DFT results

SevenNet-l3i5 (machine-learned potential) gives CaPtGe (P213, No. 198) a C11 of 65.96 GPa, a C12 of 74.29 GPa, a C44 of 13.09 GPa and a highest Γ-point phonon frequency of the simulation cell of 249.1 cm-1.

SG4 predicts that HgZnSTe (P-4m2, No. 115) has a C11 of 83.70 GPa, a C12 of 32.93 GPa, a C13 of 46.64 GPa, a C33 of 69.22 GPa and a C44 of -2.56 GPa.

PBEsol gives SrYO2I (I4mm, No. 107) a C11 of 113.7 GPa, a C12 of 32.66 GPa, a C13 of 18.63 GPa, a C33 of 52.37 GPa and a C44 of -6.01 GPa.

EAM (force field) gives TiPtCuAl (F-43m) a C11 of 74.41 GPa, a C12 of 113.6 GPa and a C44 of 48.08 GPa.

PBEsol gives Cs2LaAgI6 (P-3m1, No. 164) a C11 of 22.16 GPa, a C12 of 9.08 GPa, a C13 of 6.28 GPa, a C33 of 24.57 GPa and a C44 of -0.47 GPa.

PET-MAD-S 1.6 (machine-learned potential) predicts that Hf4CN (I41md, No. 109) has a C11 of 357.4 GPa, a C12 of 87.03 GPa, a C13 of 95.88 GPa, a C33 of 355.8 GPa and a C44 of 141.5 GPa.

HSE06 gives BaSrTi2O6 (R3m, No. 160) a C11 of 282.0 GPa, a C12 of 81.57 GPa, a C13 of 39.82 GPa, a C33 of 247.4 GPa, a C44 of 39.88 GPa and a BaTiO3–SrTiO3 mixing energy (R3m endmembers as reference) of 8.867 meV atom⁻¹.

PET-OMAD-S (machine-learned potential) predicts that LaSc2Ga2 (I4/mmm, No. 139) has a C11 of 56.93 GPa, a C12 of 69.82 GPa, a C13 of 46.24 GPa, a C33 of 102.1 GPa and a C44 of 19.88 GPa.

PET-MAD-S 1.6 (machine-learned potential) gives La2RuSi (R3m, No. 160) a C11 of 54.74 GPa, a C12 of 71.65 GPa, a C13 of 24.14 GPa, a C33 of 89.60 GPa and a C44 of 17.29 GPa.

MACE-MPA-0 (machine-learned potential) predicts that Ta4NbTe4 (I4/m, No. 87) has a C11 of 112.7 GPa, a C12 of 122.0 GPa, a C13 of 48.19 GPa, a C33 of 151.2 GPa, a C44 of 53.08 GPa and a highest Γ-point phonon frequency of the simulation cell of 181.0 cm-1.

HSE06 gives Rb2InBr5 (P4/mmm, No. 123) a C11 of 19.67 GPa, a C12 of 1.63 GPa, a C13 of 3.87 GPa, a C33 of 37.87 GPa and a C44 of -0.73 GPa.

MACE-MPA-0 (machine-learned potential) predicts that InNbO4 (I41/a, No. 88) (remark: doubtful: the cell is unstable against strain in DFT) has a C11 of 106.5 GPa, a C12 of 292.9 GPa, a C13 of 73.99 GPa, a C33 of 129.6 GPa and a C44 of -19.04 GPa.

MACE-MPA-0+D3(BJ) (machine-learned potential) gives SrAcO2I (I4mm) a C11 of 110.9 GPa, a C12 of 32.28 GPa, a C13 of 23.58 GPa, a C33 of 53.32 GPa and a C44 of 12.47 GPa.

PET-OMat-S (machine-learned potential) gives NaBaAgSnS4 (I-4, No. 82) a C11 of 62.06 GPa, a C12 of 33.93 GPa, a C13 of 25.31 GPa, a C33 of 39.06 GPa and a C44 of 13.07 GPa.

SOGGA predicts that MgS (P42/mnm, No. 136) has a C11 of 46.19 GPa, a C12 of 54.04 GPa, a C13 of 50.26 GPa, a C33 of 94.97 GPa and a C44 of 15.21 GPa.

MACE-MPA-0 (machine-learned potential) predicts that FeTi2Si2 (P4/mbm, No. 127) has a C11 of 163.8 GPa, a C12 of 192.6 GPa, a C13 of 129.5 GPa, a C33 of 228.3 GPa and a C44 of 112.5 GPa.